{"compound": "fluorinated MgO(111), with 13.1 F per nm²", "system": "reaction Mg* + 2 F* + 2 HCl(g) → Mg vacancy + MgCl2(g) + 2 HF(g) at a top Mg atom (originally bonded to 3 O and 3 F), 1.22 nm² cell", "method": "RPBE//r²SCAN+rVV10", "remark": "r2SCAN+rVV10 missed its lab check on which materials etch", "energy change of the overall reaction per etched atom [eV]": 4.75}
{"compound": "layered hexagonal (held flat) AlN with Mg on 25% of the cation sites and Zr on 25% of the cation sites, with the dopants filling adjacent basal planes in turn", "system": "Al24Mg12Zr12N48 periodic cell, no epitaxial constraint, relaxed lattice", "method": "LDA", "remark": "not checked against measurements", "a-axis length [angstrom]": 3.522, "unit-cell dimension along the c axis [angstrom]": 4.224}
{"compound": "undoped tetragonal Hf0.5Zr0.5O2 (P42/nmc) with charge-uncompensated vacancies on 1.56% of O sites", "system": "epitaxial constraint: polar phase (001), biaxial strain 0%, orientation of lowest energy for this phase, 1 SQS, Hf16Zr16O63", "method": "HSE06 on r²SCAN+rVV10 geometries", "remark": "not checked against measurements", "highest occupied level relative to that of the polar Pca2_1 film, aligned at the anions [eV]": 0.23, "CBM relative to the polar Pca21 film's CBM, anion-aligned [eV]": 0.12}
{"compound": "Mo(N(CH3)2)4 adsorbed on Si-terminated tetragonal MoSi2(112) precovered with 3.6 N(CH3)2 per nm²", "system": "surface cell area 1.65 nm²", "method": "r²SCAN+rVV10//rev-vdW-DF2", "remark": "the same calculation in rev-vdW-DF2 missed its lab check on clean surfaces; an adsorbed state may be short-lived; it binds differently on the clean surface", "change in adsorption energy relative to the clean surface (positive = weaker binding) [eV]": 2.61}
{"compound": "α-Al2O3", "system": "Zn_Al–V_O complex, charge +2, spin 1/2, about C1 symmetry, nucleus: Zn with 5 O at 1.90 to 2.01 Å, part of the defect, 2.0 Å from the atom with the most spin", "method": "HSE06", "remark": "the isotropic part lacks core polarization", "⁶⁷Zn HFC tensor eigenvalue of least magnitude [MHz]": -87.3, "⁶⁷Zn principal hyperfine coupling constant (intermediate in magnitude) [MHz]": -90.9, "largest-magnitude principal value of the ⁶⁷Zn hyperfine tensor [MHz]": -147}
{"compound": "HfO2", "space_group": "Pca21", "system": "Ti on Hf's site, charge +2, spin 1, about C1 symmetry, nucleus: O with 3 Hf at 2.02 to 2.22 Å, 2.66 Å from the atom with the most spin", "method": "DD-PBE0 on HSE06 geometries", "remark": "a lower, rearranged state exists; the electron may be partly the host's own", "¹⁷O hyperfine coupling (Axx + Ayy + Azz)/3 [MHz]": -4.60, "¹⁷O anisotropic HFCC A_aniso (A∥ = A_iso + 2A_aniso) [MHz]": -5.02, "nuclear quadrupole coupling constant of ¹⁷O [MHz]": 1.99, "Voronoi spin population of the atom [electrons]": 0.063}
{"compound": "interstitial metal impurity, Rh, in hydrogenated amorphous Si with 10 at.% H", "system": "electron chemical potential at midgap", "method": "r²SCAN+rVV10 on r²SCAN geometries", "remark": "not checked against measurements; a learned potential made the glass; no lower charge was tried", "most stable charge state [e]": -1}
{"compound": "luzonite Ga0.75Al0.25As", "system": "point defect Pt_Al, ordered alloy", "method": "r²SCAN", "remark": "the spin is unsure", "unpaired-electron count n_unp at a net charge of +2": 1, "unpaired-electron count n_unp at a net charge of -2": 1, "Pt site-projected magnetic moment inside the PAW augmentation sphere, defect charge +2 [μ_B]": 0.23, "Pt site-projected magnetic moment inside the PAW augmentation sphere, defect charge -2 [μ_B]": 0.34}
{"compound": "wurtzite ZnO", "space_group": "P63mc", "system": "As on O's site, net spin 2 μB at charge +1 and 1 μB at charge 0", "method": "HSE06 + one-dimensional multiphonon theory", "remark": "from an extrapolated curve; other routes probably dominate; such values missed their lab check badly, and real capture can be far faster", "electron-capture cross section of the +1 charge state at 300 K, direct multiphonon process [cm²]": 1.2e-16, "electron-capture cross section of the +1 charge state at 150 K, direct multiphonon process [cm²]": 8.8e-17, "electron-capture cross section of the +1 charge state at 450 K, direct multiphonon process [cm²]": 1.6e-16, "electron capture coefficient Cn at 300 K by direct multiphonon capture, initial charge state +1 [cm³/s]": 2.7e-09, "activation energy of the electron capture cross-section near 300 K, charge state +1 [eV]": 0.02}
{"compound": "an O vacancy with added 2 F near the interface of monoclinic HfO2(001) on amorphous SiO2", "system": "1.5 Å into the monoclinic HfO2 from interface 1", "method": "TASK", "remark": "one site in one model; one charge is only metastable; the same calculation in HSE06 missed its lab check", "CTL (-1/-2) relative to the m-HfO2 VBM [eV]": 5.77}
{"compound": "Al3Hf", "space_group": "I4/mmm", "system": "0.2 at% Hf above stoichiometry, D0_22 (tI8) polymorph", "method": "PBEsol + transition-state theory with r²SCAN vibrations", "remark": "the same calculation in r2SCAN missed its lab check on diffusion in compounds; a lower path may exist", "activation energy for net-transport (non-tracer) diffusion of Al in the basal plane at 300 °C [eV]": 2.46, "common logarithm of the basal-plane net-transport diffusivity (not the tracer value) of aluminum in cm²/s at 100 °C": -34.7, "common logarithm of the basal-plane net-transport diffusivity (not the tracer value) of aluminum in cm²/s at 300 °C": -23.2, "common logarithm of the basal-plane net-transport diffusivity (not the tracer value) of aluminum in cm²/s at 400 °C": -19.9}
{"compound": "O2 adsorbed on the bare (10-10) facet of Ru", "system": "coverage 1.09 per nm², reacted: split into 2 × O (on Ru), 1 O-O bond opened", "method": "rev-vdW-DF2", "remark": "the same calculation in r2SCAN+rVV10 missed its lab check; other products may be lower", "reactive adsorption energy from the gas (negative if exothermic) [eV]": -5.79}
{"compound": "amorphous In-Ga-Zn-O (In:Ga:Zn = 1:2:1)", "system": "nearest metal to an H on metal at an O vacancy holding two H (charge +2)", "method": "LAK ΔSCF on r²SCAN geometries", "remark": "not checked against measurements; a learned potential made the glass; some sites include a lasting rearrangement of the glass", "Ga 2p XPS BE shift variability between sites where the probed atom is Ga (1 SD, n = 4) [eV]": 0.17}
{"compound": "amorphous In-Ga-Zn-O (In:Ga:Zn = 2:1:3)", "system": "12 non-hydroxyl O atoms (those within 4 Å of the defect) at interstitial H (charge +1; as a hydroxyl; nearest metals In at 2.5 Å, In at 2.7 Å, In at 2.8 Å, Zn at 2.9 Å and Zn at 3.1 Å)", "method": "r²SCAN", "remark": "not checked against measurements; a learned potential made the glass; without the cell's charged background, about 0.2 eV higher per unit of positive charge", "initial-state contribution to the mean oxygen 1s binding-energy shift from the same atoms in the absence of the defect [eV]": 0.06}
{"compound": "amorphous InGaZnO4 surface with OH at an areal density of 6.9 nm⁻²", "system": "N atom (in C4H13N2OTi; bonded to 2 C and Ti, and to Ga of the surface) of the adsorbed product of the step O-Ti(NMe2)3* + H2O → O-Ti(NMe2)2(OH)* + HNMe2 (earlier: Ti(NMe2)4 binds at O-H and loses NMe2 as HNMe2), adsorbate coverage of 0.86 per nm²", "method": "r²SCAN ΔSCF on r²SCAN+rVV10 geometries", "remark": "not checked against measurements; one small patch, and a learned potential made the glass; the surface is metastable, as it has a lower form; the product may have lower forms", "ΔEB(N 1s) relative to N bound to 2 C and Ti in TDMAT vapor [eV]": 0.41, "initial-state part of the N 1s shift (relative to N bonded to 2 C and Ti in gaseous Ti(NMe2)4) [eV]": 1.19, "final-state (screening) part of the N 1s shift (relative to N bonded to 2 C and Ti in gaseous Ti(NMe2)4) [eV]": -0.78}
{"compound": "amorphous In-Ga-Zn-O (In:Ga:Zn = 2:3:1)", "system": "O atom (bonded to 2 Ga; to 1 In and 2 Ga without the defect; 2.96 Å from the defect) at interstitial H (charge -1; as a hydroxyl; nearest metals Ga at 2.5 Å, In at 2.7 Å, Ga at 2.9 Å, In at 2.9 Å and Ga at 3.1 Å)", "method": "HSE06 on r²SCAN geometries", "remark": "such values missed their lab check; a learned potential made the glass; metals trap two of the electrons, and in HSE06 such forms are almost never as stable as charge +1", "¹⁷O NMR quadrupolar coupling parameter C_Q [MHz]": 4.72}
{"compound": "TiN(111) with a complete NH monolayer at the would-be N positions", "system": "O atom (in C4H10AlO; bonded to C and Al; accepting an H bond from N) of the adsorbed product of the step N-H* + AlMe2(OiPr) → N-AlMe(OiPr)* + CH4, adsorbate coverage of 1.08 per nm²", "method": "PBEsol ΔSCF on r²SCAN+rVV10 geometries", "remark": "not checked against measurements; an idealized termination; the product may have lower forms; the hole is probably overscreened in this small cell", "core-level O 1s binding-energy shift (relative to O bonded to C and Al in gaseous AlMe2(OiPr), after adding the adsorbate-free surface's work function) [eV]": -2.78}
{"compound": "amorphous In-Ga-Zn-O (In:Ga:Zn = 3:1:1)", "system": "O atom (bonded to 2 In and 1 Ga at 1.89 to 2.20 Å), defect-free, melt-quenched sample 6", "method": "LAK on r²SCAN geometries", "remark": "such values missed their lab check; a learned potential made the glass", "¹⁷O NMR quadrupolar coupling parameter C_Q [MHz]": 6.03}
{"compound": "amorphous Ga-Zn oxide (Ga:Zn = 1:2)", "system": "Ga atom (bonded to 4 O; 3.85 Å from the defect) at an O vacancy holding one H (charge -1; as H on metal; the missing O was bonded to 1 Ga and 2 Zn; nearest metals Zn at 1.4 Å, Ga at 1.6 Å, Zn at 2.3 Å, Zn at 3.2 Å and Zn at 3.3 Å)", "method": "LAK on r²SCAN geometries", "remark": "such values missed their lab check; a learned potential made the glass; metals trap two of the electrons, and in HSE06 such forms are almost never as stable as charge +1", "NQCC C_Q for Ga-71 [MHz]": -10.9}
{"compound": "hydroxylated α-cristobalite SiO2(101) (single silanols, 4.9 OH/nm²)", "system": "reaction Mg-O-H* + LaCp3 → Mg-O-La(C5H5)2* + CpH (next cycle's ligand exchange; following O-H* + MgCp2 → O-Mg(C5H5)* + CpH and then O-Mg(C5H5)* + H2O → O-Mg(OH)* + CpH; the grafted Mg is bonded to two O and one OH of the surface), 1.63 nm² supercell", "method": "rev-vdW-DF2//r²SCAN+rVV10", "remark": "not checked against measurements; the reference surface relaxed to a lower form; the starting fragment isn't quite the equation's", "E_ads before reaction (negative = bound) [eV]": -1.22, "ΔE from infinitely separated reactants to infinitely separated products [eV]": -1.04, "reaction energy ΔE from non-interacting reactants to adsorbed products, desorption not included [eV]": -1.33, "energy change on desorption of the product molecule (adsorbed → gas) [eV]": 0.29}
{"compound": "CH3 adsorbed on the (321) face of molybdenum already covered with 2.4 cyclopentadienyl ligands per square nanometer", "system": "surface cell area 1.67 nm²", "method": "rev-vdW-DF2", "remark": "this method missed its lab check on clean surfaces; the layer has a lower arrangement that the search missed", "adsorption energy (negative values indicate binding) [eV]": -2.40}
{"compound": "HfO2 on SiO2 on Si(110)", "system": "Si dangling bond (backed by three Si, a centre of the Pb family) near the interface, 0.6 Å into the Si from interface 4, the lower (110) face of Si against SiO2, total charge 0, reaction: Si• + H2 → Si-H + H", "method": "r²SCAN + harmonic transition-state theory", "remark": "one path at one site in one model; the released atom ends up bonded, not free; only H's modes are counted; no tunnelling; the same calculation in HSE06 missed its lab check", "KIE (kH/kD) of the forward reaction at 125 °C": 4.6, "KIE (kH/kD) of the forward reaction at 400 °C": 2.9, "KIE (kH/kD) of the reverse reaction at 125 °C": 3.8, "KIE (kH/kD) of the reverse reaction at 400 °C": 2.2}
{"compound": "bare (110)-oriented W", "system": "band of the Mo-O stretch of O bonded to Mo and W (mixed with the W-O stretch of O bonded to Mo and W; one mode per cell) at the reacting site before the step MoO2Cl* → MoO2* + Cl* (earlier: MoO2Cl2 dissociates at its bond to Cl), cell area 1.1 nm²", "method": "PBEsol", "remark": "not checked against measurements; other bonds also changed, which the equation doesn't show", "infrared intensity per cell for polarization perpendicular to the surface [km/mol]": 2.6}
{"compound": "Si vacancy near the interface of SiO2 on the (1-100) face of 4H-SiC", "system": "interface 2, 3.8 Å deep in SiC (4H polytype), site with C coordination number 4", "method": "HSE06", "remark": "one site in one model; this method missed its lab check", "isotropic C-13 hyperfine parameter of the atom with the largest spin population, charge -2 [MHz]": 69.7}